DFT results

Ba₃Eu₂O₅Br (space group Pmmm); r2SCAN+rVV10 (remark: the magnetic order is undecided); maximum local magnetic moment 6.24 μ_B; net magnetization 0.00 T; abs((N_↑ − N_↓)/(N_↑ + N_↓)) at EF 0.0 %; energy advantage of parallel spin alignment over the best alternative arrangement -2 meV per magnetic atom
KNaO (space group P4/nmm), start: HSE06; GW (G0W0 from HSE06); calculated energy gap 5.3 eV
LaMn6GaSn5 (space group R3m); DFT (r2SCAN); theoretical density 7.05 g/cm3; energy above the convex hull of competing phases 111 meV atom⁻¹; energy of cohesion 3.40 eV per atom; electronic density of states at the Fermi level N(EF) 0.61 per eV per atom
BaZnGe (space group Pnma); DFT (r2SCAN); E_form -0.5 eV per atom